crystal & space group & system & theory & smallest-magnitude principal value of the ¹³C hyperfine tensor [MHz] & intermediate-magnitude principal value of the ¹³C hyperfine tensor [MHz] & largest-magnitude principal component of the carbon-13 HFC tensor [MHz] & core spin-polarisation contribution to the ¹³C Fermi contact term [MHz] \\
\hline
4H-silicon carbide & #186 & O incorporated on the C sublattice paired with Ti incorporated on the Si sublattice (OC–TiSi), 4H polytype, charge -1, spin 1/2, on the hexagonal site of C and the quasi-cubic site of Si, about Cs symmetry, nucleus: C with 3 Si at 1.84 to 1.86 Å and 1 Ti at 2.30 Å, 2.3 Å from the atom with the most spin & DFT-HSE06 & -11.0 & -11.1 & -12.8 & 0.79 \\
cubic diamond (carbon) & - & S on a lattice site paired with S on a lattice site (SC–SC), charge +1, spin 1/2, about C2h symmetry, nucleus: C with 4 C at 1.51 to 1.56 Å, 2.56 Å from the atom with the most spin, mean of 4 alike & DFT-HSE06 & 8.21 & 8.30 & 13.2 & -0.93 \\